Calculated properties

At the HSE06 hybrid DFT level, a defect pair of N replacing O and Mg replacing Al (N_O–Mg_Al) in rhombohedral perovskite AlLaO3 (remark: Mg_Al–N_O(0) is lower with its parts further apart) shows a binding energy of the complex (positive = bound) for neutral pair from neutral constituents of 1.13 eV.
At the HSE06 hybrid DFT level, a defect pair of Ti replacing Zr and Ga replacing Zr (Ti_Zr–Ga_Zr) in baddeleyite (O2Zr) (remark: some electrons of Ga_Zr(-3) may be the host's own; a level of Ga_Zr–Ti_Zr may be missing) shows a binding energy of the complex (positive = bound) for Fermi energy at the conduction band edge of -0.24 eV.